Calculated properties

| Crystal | Space group | Case | Functional | Remark | Result |
|---|---|---|---|---|---|
| BAs (boron arsenide) | F-43m, #216 | As substituting for B at the (111) coherent twin boundary, rotation twin, charge state 0, relative to the same site in the bulk | r2SCAN (VASP) | not checked against measurements | E_site (hexagonal stacking, 1.1 Å from the fault midplane toward the anion face) 0.052 eV; site energy ΔE in a cubic stacking environment, 1.7 Å from the centre of the planar defect towards the cation-terminated face -0.261 eV; site energy E_site in cubic (ABC) stacking at a distance of 3.8 Å from the central plane of the fault in the anion-face direction 0.099 eV; site energy ΔE in a cubic stacking environment, 4.5 Å from the centre of the planar defect towards the cation-terminated face 0.040 eV; site energy E_site in cubic (ABC) stacking at a distance of 6.6 Å from the central plane of the fault in the anion-face direction -0.002 eV |
| AlN (aluminum nitride) | F-43m, #216 | Ti_Al at the (111) intrinsic stacking fault, q = +1, with respect to the same defect in the bulk on the polar fault's low-energy side | HSE06 on r2SCAN geometries (VASP) | not checked against measurements; uncertain by about 0.02 eV from the potential step across the fault | site energy at 0.3 Å from the fault center toward the cation face (hexagonal stacking) 0.231 eV; E_site (hexagonal stacking, 2.2 Å from the fault midplane toward the anion face) 0.456 eV; site energy ΔE in a cubic stacking environment, 2.8 Å from the centre of the planar defect towards the cation-terminated face 0.018 eV |
| Ir (iridium) | Fm-3m, #225 | Ag solute atom at the (111) surface, referenced to silver replacing a surface-layer iridium atom in the middle of the terrace, one solute per 8.1 Å of step, on unreconstructed vicinal (332) with terraces of width 12.5 Å and close-packed B steps exposing triangular microfacets | DFT-PBEsol | not checked against measurements | site energy for substitution of a step-edge Ir atom -0.59 eV; E_site (solute replacing top-layer Ir at the step foot) 0.95 eV; site energy as a step-attached adatom (extra Ir atom referenced to the bulk) -0.59 eV; energy of the terrace adatom site, with the extra Ir atom at its bulk chemical potential -0.05 eV |
| SiC | P63mc | O on C's site at the triple Shockley stacking fault (5,3) on (0001), 4H polytype, Zhdanov numbers counted towards the Si face, charge 0, relative to its cubic site in the bulk | r2SCAN (VASP) | not checked against measurements; a lower structure may be missing | site energy ΔE in a cubic stacking environment, 0.9 Å from the centre of the planar defect towards the cation-terminated face -0.118 eV; site energy E_site in cubic (ABC) stacking at a distance of 1.6 Å from the central plane of the fault in the anion-face direction -0.296 eV; site energy at 3.5 Å from the fault center toward the cation face (hexagonal stacking) 0.067 eV; site energy E_site in cubic (ABC) stacking at a distance of 4.1 Å from the central plane of the fault in the anion-face direction -0.403 eV; E_site (hexagonal stacking, 14.2 Å from the fault midplane toward the anion face) 0.147 eV |